Calculated properties

Task: estimate the DFT-PBEsol result for substitutional Li (Li_C) in diamond (C) (q = +1, 2 unpaired spins, Li relaxed off-site) (remark: from a small supercell, whose images affect the defect strongly).
Answer: distance from Li to C (the 3 nearest C among the neighbors of Li and of its starting site) 1.72 Å and distance from Li to C (the 4th nearest C among the neighbors of Li and of its starting site) 2.19 Å

Task: estimate the DFT-PBEsol result for Li on Si's site in 4H-SiC (space group P63mc) (4H polytype, quasi-cubic (k) Si site, charge -3).
Answer: distance from Li to C (the 3 nearest C) 2.02 Å, stretching force constant between Li and C (the 3 nearest C) 3.4 eV/Å², distance from Li to C (the 4th nearest C) 2.05 Å and stretching force constant between Li and C (the 4th nearest C) 3.0 eV/Å²